Calculated properties

crystal	symmetry	functional	remark	ΔH$_{mix}$ relative to CuI (F$\bar{4}$3m) and AgI (F$\bar{4}$3m) [meV per atom]
CuAgI2	P-4m2	vdW-DF	doubtful: the cell and its end members may not have kept one structure	5.103